| Compound | Symmetry | Functional | Result |
|---|---|---|---|
| BaPtSb | P63/mmc | DFT-r2SCAN | line resistivity at 8 nm linewidth and 300 K (square cross-section, r2SCAN) 54.5 uOhm cm |
| KNaMg2H6 | Pmma | DFT-PBEsol | volume 11.9 Å³ per atom |
| Li4WO5 | I4 | DFT-HSE06 | E_form -2.21 eV per atom |
| Zn(SCN)2 | Fdd2, orthorhombic | DFT-r2SCAN | net spin moment 0.00 μ_B/atom |
| Na2HfF6 (sodium hexafluorohafnate) | P21/c, monoclinic | DFT-r2SCAN | electronic part of the relative permittivity (εel) 2.04; minimum optical phonon frequency at q = 0 26 cm-1; top of the phonon spectrum at Γ with the LO–TO correction applied 587 cm-1 |
| famatinite-type In0.25Ga0.75P | - | QSGW | calculated bandgap energy 2.60 eV |
| NiAl2 | Fm-3m, cubic | DFT-r2SCAN | volume 14.9 Å³ per atom |
| K2CdF4 | I4/mmm, tetragonal | vdW-DF3-opt2 | mass density 3.47 g cm⁻³; E_hull (compound itself excluded from the hull) 30 meV atom⁻¹ |